Simulation summary

Ca2(BH4)3Cl (C222_1, #20); DFT (r2SCAN); density: 1.40 g/cc; decomposition energy ΔEd (compound minus competing phases): 17 meV atom⁻¹; cohesive energy Ec: 3.47 eV per atom
Na2Ta3Se9 (Amm2, #38); DFT (r2SCAN); volume: 25 Å³/atom
ScRh3B (Pmm2, #25); DFT (r2SCAN); heat of formation: -0.8 eV per atom
BeB2C2 (Pbcm, #57); DFT (r2SCAN); heat of formation: -0.1 eV per atom
RbCdIn2P3 (P63/mmc); DFT (r2SCAN); calculated E_gap: 0.2 eV
Na3TiCl6 (P2_1/c, #14); r2SCAN+U; heat of formation: -2.0 eV per atom
beta-Fe2O(PO4); r2SCAN+U; calculated E_gap: 0.3 eV
La2MnNbO6 (P2_1/c, #14); r2SCAN+U; heat of formation: -3.2 eV per atom